DFT results

## ordered Zr₀.₅Ti₀.₅Si (Pmc2₁), (010) surface plane, 5.1 Å thin film
DFT (PBEsol) results
average nearest-neighbor distance: 2.509 Å
distance between the top and bottom atomic planes of the slab: 4.216 Å
minimum interatomic distance: 2.392 Å

## cubic TiSrO₃ (Pm3̄m), neutral interstitial hydrogen atom (Hᵢ), 40-atom supercell
DFT (PBEsol) results
displacement d_max of the most displaced host atom: 0.176 Å

## 1T-TaS₂ (P3̄m1), atomically thin sheet, 2-layer-thick film
revPBE results
density of states within about 0.2 eV of the Fermi energy: 0.487 states/eV per atom

## SnGeSi₄ (Imm2)
PW91 results
reciprocal of the direction-averaged inverse hole effective mass: 0.145 m0

## B8 AlAs, (112̄0) surface plane, 5.6 Å thin film
DFT (PBEsol) results
calculated VBM–CBM gap: 0.00 eV
expt.: bulk AlAs (F-43m): band gap = 2.15 eV (300 K)

## NiCu2 (C2/m), (110) surface, 4.9 Å film
DFT (PBE) results
average nearest-neighbor distance: 2.436 Å
distance between the top and bottom atomic planes of the slab: 3.928 Å
minimum interatomic distance: 2.367 Å

## ordered Ta₀.₅Nb₀.₅As₀.₅P₀.₅ (Imm2), (010) surface plane, 3.4 Å thin film
DFT (r2SCAN) results
CBM depth below vacuum: 4.81 eV

## ordered GaP₀.₅As₀.₅ (C2), germanium replacing phosphorus (Ge_P) (site 3 of 3), 1 out of 9
DFT (PBE) results
remark: doubtful
ΔE_sub: 1.36 eV

## La2O2S (C2/m), neutral S vacancy, under +1.2% of biaxial strain in the (10-10) plane, 30-atom cell
HSE06@PBE results
calculated largest energy gap near the Fermi level: 3.204 eV
calculated HOMO-LUMO gap: 1.070 eV

## ordered InSbSe₁.₅Te₁.₅ (Cm), atomically thin sheet, 2-layer-thick film
PBE+D3(BJ) results
remark: doubtful
density of states within about 0.2 eV of the Fermi energy: 0.061 states/eV per atom

## ordered GeS₀.₂₅Se₀.₂₅Te₀.₅ (Cm), (010) surface plane, 8.0 Å thin film
DFT (PBE) results
CBM depth below vacuum: 3.97 eV

## InBi (P4/nmm), (100) surface, 7.4 Å film
DFT (PBEsol) results
workfunction: 4.09 eV